DFT results

crystal; system; functional; center-to-ligand d_min(Au–C) [angstrom]; longest Au–C distance from the central atom to a ligand [angstrom]; C–Au–C angle [°]
gaseous AuMe(CO)⁻; doublet, anion of: carbonyl(methyl)gold; ωB97X-D3(BJ); 2.048; 2.095; 176